First-principles data

At the HSE06 at r2SCAN's lattice level, the Si(Hf)-Si(Hf) associate in polar orthorhombic hafnia (space group #29) (defect charge 0, C1 point symmetry) shows a mean distance from Si to 2 O neighbours (for the defect's Si with the shorter distance to its nearest O, 96-site cell) of 1.706 Å and a mean distance from Si to 3 O neighbours (for the defect's Si with the longer distance to its nearest O, 96-site cell) of 1.741 Å.